BiSn (I-4m2) was studied in r²SCAN+rVV10, where its Bi 6p orbital occupancy per atom equals 3.1 and its normalized first moment of the occupied Bi 6p projected density of states about E_F equals -2.88 eV.
Within r²SCAN+U, VMnO4 (Pc) is found to have a Mn 3d orbital occupancy per atom of 4.9, a centroid of the occupied Mn 3d PDOS (E_VBM = 0) of -3.93 eV, a V 3d orbital occupancy per atom of 2.8, a centroid of the occupied V 3d PDOS (E_VBM = 0) of -4.55 eV, an O 2p orbital occupancy per atom of 4.9 and a centroid of the occupied O 2p PDOS (E_VBM = 0) of -3.77 eV.
Within r2SCAN, Ga3CuY3 (C2/m) is found to have a Ga 4p orbital occupancy per atom of 2.5 and a normalized first moment of the occupied Ga 4p projected density of states about E_F of -1.94 eV.
Sn9Y2Ca (P4/mmm) was studied in r2SCAN, where its Y 4d orbital occupancy per atom equals 2.2, its normalized first moment of the occupied Y 4d projected density of states about E_F equals -2.95 eV, its Sn 5s orbital occupancy per atom equals 1.6, its normalized first moment of the occupied Sn 5s projected density of states about E_F equals -7.13 eV, its Sn 5p orbital occupancy per atom equals 2.6 and its normalized first moment of the occupied Sn 5p projected density of states about E_F equals -3.21 eV.